First-principles data

At the DFT (PBE) level, B1 sodium bromide shows a direction-averaged hole mass m_h (harmonic mean) of 1.058 mₑ.
At the DFT (PBEsol) level, AlGaN2 (R3m) (sheared by +4.5% between the [11-20] and [1-100] axes) (remark: without LO-TO splitting) shows a highest optical phonon frequency at Γ of 708 cm^-1.
According to r2SCAN meta-GGA, CoNi4Si10 (R-3m) (-2.25% uniaxial strain along [0001], other dimensions held) has a mean NN distance of 2.273 Å, a minimum distance from Ni to its nearest neighbors of 2.267 Å and a longest Ni bond length in the first coordination shell of 2.332 Å.
According to r2SCAN meta-GGA, Au2GeS3 (Imm2) (remark: doubtful: it relaxed to a cell whose proportions differ from the given one's by over 8%) has a formation energy from the elements of -0.1 eV per atom.
According to HSE06@PBE, In4Ga4SSe7 (Pm) (+1.2% uniaxial strain along [010]) has a calculated direct band gap of 1.111 eV.
According to DFT (PBEsol), Ge5SnN8 (R-3m) has a ρ of 6.683 g/cc, a mean NN distance of 1.949 Å, a unit-cell edge length a of 5.915 Å, a lattice parameter c of 14.61 Å and a mean bond length between the Sn site and its 6 nearest neighbours of 2.107 Å.
At the DFT-LDA level, AlNaCs2F6 (Fm-3m) shows a calculated bandgap of 7.3 eV.
At the SCAN level, rutile tungsten(IV) oxide shows a N(E) within ~0.2 eV of E_F of 0.287 states/eV per atom.